First-principles data

Formula  Space group  Method  Result
TlCe2O2  I4/mmm  r²SCAN+rVV10  elongation ratio of the Wulff shape 1; flatness of the minimum-surface-energy crystal shape 1.2; weighted surface energy γ̄ (Wulff shape) 0.912 J m-2; energy of formation of a 5 nm nanocrystal -2.451 eV atom⁻¹
CeGa2  P6/mmm  DFT-r2SCAN  elongation ratio of the Wulff shape 1; flatness of the minimum-surface-energy crystal shape 1.05; weighted surface energy γ̄ (Wulff shape) 1.05 J m-2; energy of formation of a 5 nm nanocrystal -0.527 eV atom⁻¹; sphericity of the Wulff shape 0.91
Ho3Te2Se2  C2/m  r²SCAN+rVV10  elongation ratio of the Wulff shape 1.01; flatness of the minimum-surface-energy crystal shape 1.21; relative area of the most exposed facet family in the Wulff construction 60 %; weighted surface energy γ̄ (Wulff shape) 0.58 J m-2; energy of formation of a 5 nm nanocrystal -1.765 eV atom⁻¹; sphericity of the Wulff shape 0.83
SnAs3  R-3m  r²SCAN+rVV10  elongation ratio of the Wulff shape 1; flatness of the minimum-surface-energy crystal shape 1.78; relative area of the most exposed facet family in the Wulff construction 40 %; weighted surface energy γ̄ (Wulff shape) 0.523 J m-2; energy of formation of a 5 nm nanocrystal 0.048 eV atom⁻¹; sphericity of the Wulff shape 0.87